| Formula | Space group | Case | Theory | Remark | Result |
|---|---|---|---|---|---|
| Ge1 Hf1 Si1 V1 | Pmm2 | under biaxial strain of +3.6% in the (001) plane, other dimensions fixed | DFT (r2SCAN) | - | density of states N(E) averaged over approximately EF ± 0.2 eV 0.519 states/eV per atom |
| C2 Hf1 Si1 | P3m1 | at the lattice parameters of TiSiC2 | WC | - | directional harmonic mean hole mass ⟨1/mh*⟩⁻¹ 1.645 m0 |
| Cd4 S3 Se3 Zn2 | P3m1 | +4.5% [11-20]/[0001] shear strain | DFT (PBEsol) | - | average nearest-neighbor distance ⟨dNN⟩ 2.481 Å; shortest Cd–neighbor distance in the first coordination shell 2.511 Å; largest Cd–ligand distance in the first coordination shell 2.638 Å |
| magnesium aluminium oxide spinel | Fd-3m | -1% equibiaxial strain in (001) | GLLB-SC | - | computed band gap 9.03 eV |
| NaLiS2 | P63/mmc | - | DFT (PBEsol) | - | C44 0.24 GPa; G_Hill 9.13 GPa; Hill-averaged Young's modulus 25.06 GPa |
| Co2 Fe1 Te4 | C2/m | - | DFT (PBE) | - | net magnetization 0.20 μ_B/atom |
| Ga5Sc3N8 | P3m1 | - | DFT (PBE) | - | lowest optical phonon frequency at Γ (imaginary shown as negative) 45.58 cm-1 |
| rhombohedral potassium metaniobate | R3m | uniaxial strain ∥ [11-20]: +2% | mBJ | - | computed direct band gap 3.741 eV |
| Hg1 Mg3 O4 | Cmmm | under biaxial strain of -2.25% in the (100) plane, other dimensions fixed | DFT (PBE) | - | average nearest-neighbor distance ⟨dNN⟩ 2.120 Å; shortest O–neighbor distance in the first coordination shell 2.057 Å; largest O–ligand distance in the first coordination shell 2.374 Å |
| Br4 Cd1 Pb1 | - | two-dimensional (2D) nanosheet | DFT (PBEsol) | - | electron affinity (EA) 3.74 eV |
| Cd1 Gd1 Hg1 Pt1 | F-43m | - | DFT (PBE) | - | atomic volume 21.9 Å3/atom |
| Au4 Mg1 Sn1 | F-43m | - | SevenNet-0 (machine-learned potential) | without LO-TO splitting | top zone-centre optical mode 202 cm-1 |